LDA gives Br₂C₄Cs₂N₄NiPd in I4/mmm (remark: doubtful: it includes the strain energy of another functional's geometry) a ΔH_mix relative to CsNiC₂N₂Br (I4/mmm) and CsPdC₂N₂Br (I4/mmm) of 0.904 meV/atom.